Computed values

Q: What does vdW-DF3-opt1 give for a neutral vacancy on the Ta sublattice in TaNi in #123 (supercell of 32 atoms)?
A: The density of states within about 0.4 eV of the Fermi level is 0.949 states/eV per atom.

Task: estimate the HSE06 result for In substituting for Rh in Ti2Rh in I4/mmm (20% In).
Answer: density of states within about 0.4 eV of the Fermi level 0.434 states/eV per atom

Task: estimate the BEEF-vdW result for Ir substituting for Ru in NbRu2Al in Fm-3m (1 in 16).
Answer: density of states within about 0.4 eV of the Fermi level 0.343 states/eV per atom

Q: What does PBEsol give for Sc2ZrAlSi in #123?
A: The density of states within about 0.4 eV of the Fermi level is 0.538 states/eV per atom, the shear modulus (Hill average) is 47.44 GPa, the Young's modulus (Hill average) is 117.8 GPa, the elastic constant C11 is 201.4 GPa, the elastic constant C12 is 5.97 GPa and the elastic constant C13 is 8.36 GPa.

Q: What does PBEsol give for Pt2AuZn7 in #156?
A: The density of states within about 0.4 eV of the Fermi level is 0.300 states/eV per atom.

Q: What does SG4 give for Sb at the Si position in AuAg2SiSe4 in #121 (1 in every 4 substituted)?
A: The density of states within about 0.4 eV of the Fermi level is 0.457 states/eV per atom.

Task: estimate the PBEsol result for a neutral vacancy on the S sublattice (4-fold site) in V4PS8 in #216 (supercell of 26 atoms).
Answer: density of states within about 0.4 eV of the Fermi level 0.636 states/eV per atom, spin polarisation near the Fermi level 1.22 %, net spin moment of the cell 2.669 μB and largest spin moment on one atom 0.495 μB

Q: What does WC give for TiIrCo4 in F-43m?
A: The density of states within about 0.4 eV of the Fermi level is 1.274 states/eV per atom, the spin polarisation near the Fermi level is -50.17 % and the largest spin moment on one atom is 1.466 μB.

Q: What does OFR2 give for La at the Hf position (site 1 of 2) in Hf2ZrTaS8 in #10 (1 in every 4 substituted)?
A: The density of states within about 0.4 eV of the Fermi level is 0.388 states/eV per atom.

Q: What does HISS give for Sb at the Se position (site 4 of 4) in SnPtSe4 in #164 (1 in every 24 substituted)?
A: The density of states within about 0.4 eV of the Fermi level is 0.173 states/eV per atom.

Q: What does PBEsol give for a neutral vacancy on the Sn sublattice (site 2 of 4) in Sn4Ge11Si in #156 (supercell of 48 atoms)?
A: The density of states within about 0.4 eV of the Fermi level is 0.165 states/eV per atom.

Task: estimate the HISS result for Hf at the Ta position in Ti5Ta in #189 (1 in every 6 substituted).
Answer: density of states within about 0.4 eV of the Fermi level 0.849 states/eV per atom

Task: estimate the HSE06 result for Ta at the Zr position in ZrPd5As in #123 (1 in every 4 substituted).
Answer: density of states within about 0.4 eV of the Fermi level 0.319 states/eV per atom

Task: estimate the r2SCAN result for a neutral Al-on-Au antisite (4-fold site) in Au4AlP10 in R3m (30-atom cell).
Answer: density of states within about 0.4 eV of the Fermi level 0.127 states/eV per atom

Task: estimate the PBEsol result for Pt substituting for Pd (next to 6 Ag, 4 Pd and 2 Sn) in Pd3Ag2Sn in C2/m (1 in 18).
Answer: density of states within about 0.4 eV of the Fermi level 0.292 states/eV per atom

Task: estimate the r2SCAN+D3(BJ) result for TiMoS4 in Cm.
Answer: density of states within about 0.4 eV of the Fermi level 0.307 states/eV per atom

Q: What does optB86b-vdW give for Ru6CoAg in P4/mmm?
A: The density of states within about 0.4 eV of the Fermi level is 1.331 states/eV per atom.

Task: estimate the rev-vdW-DF2 result for cubic perovskite BaMoO3 in Pm-3m.
Answer: density of states within about 0.4 eV of the Fermi level 0.405 states/eV per atom

Task: estimate the PBEsol result for Ga2GeBi in #122.
Answer: density of states within about 0.4 eV of the Fermi level 0.479 states/eV per atom

Task: estimate the BEEF-vdW result for In substituting for Al (site 1 of 3) in Y2IrPt3Al4 in P-4m2 (1 in 16).
Answer: density of states within about 0.4 eV of the Fermi level 0.545 states/eV per atom

Task: estimate the rev-vdW-DF2 result for Ti2IrNiCu2Al2 in #115.
Answer: density of states within about 0.4 eV of the Fermi level 0.568 states/eV per atom

Task: estimate the BEEF-vdW result for WCrFeAl in #216.
Answer: density of states within about 0.4 eV of the Fermi level 0.922 states/eV per atom, spin polarisation near the Fermi level -51.53 % and largest spin moment on one atom 0.700 μB

Q: What does MS-PBEl give for Zr2PtPd5 in Pbam?
A: The density of states within about 0.4 eV of the Fermi level is 0.539 states/eV per atom.

Q: What does PBEsol give for In2BP2As in #8?
A: The density of states within about 0.4 eV of the Fermi level is 0.059 states/eV per atom.